{"formula": "FeCoPdCu", "sg": "Pmmm", "case": "(001) plane strained biaxially by +3%", "xc": "PBEsol", "atomic volume [Å3/atom]": 12.4}
{"formula": "In₂AsSb", "sg": "P3m1", "xc": "LDA", "remark": "doubtful: it includes the strain energy of another functional's geometry", "heat of formation [eV/atom]": -0.11}
{"formula": "Ta3NbO10", "sg": "Pm", "case": "-1% biaxial strain in the (001) plane", "xc": "SevenNet-l3i5 (machine-learned potential)", "elastic strain energy [meV per atom]": 2.586, "half-trace of the in-plane stress tensor (compression negative) [GPa]": -2.618}
{"formula": "BaCa₂PbO", "sg": "P4/mmm", "case": "(100) plane strained biaxially by +0.5%", "xc": "PBE", "c [Å]": 5.437, "density [g cm⁻³]": 5.321, "mean nearest-neighbour distance [Å]": 2.761, "min. Ca–1NN distance [Å]": 2.503, "distance from Ca to its farthest first-shell neighbor [Å]": 2.526, "strain component in the direction normal to (100) [%]": -0.426}
{"formula": "VReS4", "case": "sheet", "xc": "PBE", "E_vac − E_VBM [eV]": 5.63}
{"formula": "TlI-type TlCl", "sg": "Cmcm", "xc": "LDA", "K0 [GPa]": 29, "measured": "TlCl (Pm-3m): bulk modulus 23.6 GPa"}
{"formula": "C", "case": "ultrathin sheet, in-plane εxx = εyy = -1.6%", "xc": "AM05", "E_vac − EF [eV]": 4.32}
{"formula": "Zr₂SSeTe₂", "sg": "P3m1", "case": "uniaxially strained by -2% along [11̄00]", "xc": "PBE+D3(BJ)", "a-axis length [Å]": 3.687, "c [Å]": 13.09, "density [g cm⁻³]": 5.838, "mean nearest-neighbour distance [Å]": 2.714, "min. S–1NN distance [Å]": 2.544, "distance from S to its farthest first-shell neighbor [Å]": 2.548}
{"formula": "HfTiV₂O₈", "sg": "Cmm2", "case": "(010) biaxial strain, ε∥ = +2%, ε⊥ = 0", "xc": "r²SCAN", "computed electronic band gap [eV]": 0.00}
{"formula": "MgAl2O4 spinel", "sg": "Fd-3m", "xc": "PBEsol+D3(BJ)", "remark": "doubtful: it includes the strain energy of another functional's geometry", "heat of formation [eV/atom]": -3.08, "measured": "formation enthalpy -2306.2 kJ/mol (298 K)"}
{"formula": "YLuZr₂O₇", "sg": "Imma", "xc": "PBEsol", "computed electronic band gap [eV]": 2.43}
{"formula": "SrRu2GeO6", "sg": "P4/mmm", "case": "at 2 GPa", "xc": "revPBE", "remark": "doubtful", "magnetic moment [μ_B/atom]": 0.34}
{"formula": "Ga3Al2N5", "sg": "R3m", "xc": "r²SCAN", "a-axis length [Å]": 3.147, "c [Å]": 38.56, "density [g cm⁻³]": 5.018, "mean nearest-neighbour distance [Å]": 1.915, "min. Ga–1NN distance [Å]": 1.935, "distance from Ga to its farthest first-shell neighbor [Å]": 1.963}
{"formula": "Mo6PtAl", "sg": "P-4m2", "case": "-3% uniaxial strain along [100]", "xc": "EAM (force field)", "elastic strain energy [meV per atom]": 15.86, "uniaxial stress (tension positive) [GPa]": -10.55}
{"formula": "HfZr₃S₈", "sg": "P4̄3m", "xc": "LDA", "computed direct band gap [eV]": 0.716}
{"formula": "calcite-type AlBO₃", "sg": "R3̄c", "case": "(0001) plane strained biaxially by +3%", "xc": "PBEsol", "elastic strain energy [meV per atom]": 24.20, "half-trace of the in-plane stress tensor (compression negative) [GPa]": 16.03}
{"formula": "NbZrO₄", "sg": "Pc", "xc": "PBE", "mean distance between the niobium site and the 7 closest atoms [Å]": 2.118}
{"formula": "ZrTaTi2Si4", "sg": "Pmmm", "xc": "LDA (VWN)", "average DOS within approximately ±0.2 eV of the Fermi level [states/eV per atom]": 0.581}
{"formula": "HgGeSe₂", "sg": "Pmn2₁", "case": "(001) plane strained biaxially by -2.4%", "xc": "PBE", "remark": "doubtful: it relaxed to a cell whose proportions differ from the given one's by over 8%", "hole conductivity effective mass (directional harmonic mean) [m₀]": 0.951, "elastic strain energy [meV per atom]": 4.677, "half-trace of the in-plane stress tensor (compression negative) [GPa]": -1.127}
{"formula": "TaTiSi", "sg": "P3₂12", "xc": "r²SCAN", "heat of formation [eV/atom]": -0.41}
{"formula": "La₂CuAl", "sg": "P4/mmm", "xc": "LDA", "average DOS within approximately ±0.2 eV of the Fermi level [states/eV per atom]": 0.883, "Fermi-surface average of vF [10⁵ m/s]": 3.218}
{"formula": "PbMgSSe", "sg": "P4/mmm", "xc": "r²SCAN", "atomic volume [Å3/atom]": 24.2}
{"formula": "Li₄Zn₂PbSn", "sg": "R3̄m", "xc": "PBE", "average DOS within approximately ±0.2 eV of the Fermi level [states/eV per atom]": 0.318}
{"formula": "ScB₅N₆", "sg": "P3m1", "xc": "rev-vdW-DF2", "computed electronic band gap [eV]": 0.00}